Ga₂Mg₂S₅, isolated sheet, bilayer, 0° twist, S atop Ga
functional: DFT (LDA)
electron affinity: 4.41 eV

PbAt2, sheet, two layers, turned 180°, At over Pb
functional: r2SCAN+rVV10
electron affinity: 3.81 eV